Calculated properties

the reaction CH3N(CH3)CH2CHN(CH3)CH3* + O* → CH3N(CH3)CH2CN(CH3)CH3* + OH* on Ni(111) / rev-vdW-DF2 (remark: not checked against measurements) / reaction energy for separately adsorbed reactants and products: 0.00 eV